K2TcF6 (P-3m1) by r2SCAN -> average vibrational frequency of the potassium atoms 114 1/cm, average vibrational frequency of the technetium atoms 266 1/cm, average vibrational frequency of the fluorine atoms 287 1/cm
o-silicon monophosphide by r2SCAN+rVV10 -> average vibrational frequency of the silicon atoms 353 1/cm, average vibrational frequency of the phosphorus atoms 295 1/cm
Ba2Ni(BO3)2 (C2/m) by r2SCAN+U -> average vibrational frequency of the barium atoms 112 1/cm, average vibrational frequency of the nickel atoms 195 1/cm, average vibrational frequency of the boron atoms 880 1/cm, average vibrational frequency of the oxygen atoms 453 1/cm
CaLa2RhO6 (P21/c) by r2SCAN -> average phonon frequency 303 1/cm, Debye temperature ΘD based on the mean phonon frequency ⟨ω⟩ 581 K, max. phononic bandgap width 26 1/cm, energy of zero-point lattice vibrations 56.3 meV atom⁻¹, gravimetric heat capacity at constant volume (298 K) 0.395 J/g·K
TiMnRhGe (F-43m) by r2SCAN -> average vibrational frequency of the titanium atoms 258 1/cm, average vibrational frequency of the manganese atoms 237 1/cm, average vibrational frequency of the rhodium atoms 183 1/cm, average vibrational frequency of the germanium atoms 192 1/cm
Dy5Ni2Sb (I4/mcm) by r2SCAN -> average vibrational frequency of the dysprosium atoms 84 1/cm, average vibrational frequency of the nickel atoms 124 1/cm, average vibrational frequency of the antimony atoms 109 1/cm
BaBiO(BO3) (Pnma) by r2SCAN -> average vibrational frequency of the barium atoms 101 1/cm, average vibrational frequency of the bismuth atoms 108 1/cm, average vibrational frequency of the boron atoms 890 1/cm, average vibrational frequency of the oxygen atoms 431 1/cm
MnSnS3 (Pnma) by r2SCAN+rVV10 -> average phonon frequency 198 1/cm, Debye temperature ΘD based on the mean phonon frequency ⟨ω⟩ 380 K, max. phononic bandgap width 0 1/cm, energy of zero-point lattice vibrations 36.9 meV atom⁻¹, gravimetric heat capacity at constant volume (298 K) 0.423 J/g·K